First-principles data

HSE06 gives RbBa2PCl2 (P-3m1) a calculated band gap of 2.11 eV.
r2SCAN gives trigonal Zn$_{4}$Mg$_{5}$O$_{9}$ (P-3m1, #164) a hydrogenic donor binding energy of 26.25 meV, an a$_{B}$* of a hydrogen-like donor of 18.2 Å and an ε$_{static}$ (point-charge screening) of 14.9.
r2SCAN gives rhombohedral Th$_{2}$GeC (R-3m, #166) a G of 43 GPa and a Young's modulus of 115 GPa.
HSE06 predicts that tetragonal lithium borocarbide (I4/mcm, #140) has a calculated band gap of 1.34 eV.
r2SCAN predicts that the (001) facet of monoclinic ReMo$_{5}$ (P2$_{1}$/m, #11) (slab: large) has an energy of adsorption of H$_{2}$O (r²SCAN meta-GGA) of -0.85 eV, an energy of adsorption of NH$_{3}$ (r²SCAN meta-GGA) of -1.15 eV and a r²SCAN relative adsorption energy ΔΔE_ads(H$_{2}$O − NH$_{3}$) of 0.30 eV.
the study of doping limits (r2SCAN, against HSE06's band edges) predicts that tetragonal NiGe$_{2}$O$_{6}$ (P4$_{2}$/mnm, #136) has a p-type Fermi-level pinning energy above the valence-band maximum of 0.03 eV.
r2SCAN+rVV10 gives orthorhombic MnAg$_{2}$Na$_{4}$Cl$_{8}$ (Pmmm, #47) a volume per atom of 22.4 Å³ per atom.
r2SCAN gives hexagonal Ir$_{3}$Re (P6$_{3}$/mmc, #194) a volume per atom of 14.2 Å³ per atom.
PBEsol gives tetragonal SnZnLaO (P4/nmm, #129) a magnetic moment of 0.00 Bohr magnetons per atom.
r2SCAN predicts that hexagonal Ti$_{3}$Ge$_{2}$N$_{2}$ (P6$_{3}$/mmc, #194) has a bulk modulus B$_{0}$ of 181 GPa.
r2SCAN gives tetragonal Hg$_{2}$Rh$_{5}$RuTi$_{7}$ (I4mm, #107) a crystallographic density D$_{x}$ of 9.51 g/cm³, an E$_{compound}$ − E$_{competing}$ phases of 38 meV per atom, an E$_{coh}$ per atom of 5.12 eV atom⁻¹ and an electronic density of states at the Fermi level N(E$_{F}$) of 0.71 per eV per atom.
r2SCAN predicts that rhombohedral Zr$_{8}$O$_{3}$N$_{6}$ (R-3m, #166) has a ΔE$_{f}$ of -2.30 eV atom⁻¹.
PBEsol predicts that tetragonal Ca$_{4}$Sb$_{5}$ (I4/mmm, #139) has a ΔE$_{f}$ of -0.62 eV atom⁻¹.
r2SCAN+rVV10 predicts that tetragonal Bi$_{2}$YO$_{4}$Cl (P4/mmm, #123) has a magnetic moment of 0.00 Bohr magnetons per atom.
r2SCAN gives triclinic Pd$_{18}$P$_{23}$S$_{13}$ (P1, #1) a magnetic moment of 0.00 Bohr magnetons per atom.
HSE06 predicts that Cd2ZnO3 (Imm2) has a volume per atom of 14.7 Å³ per atom.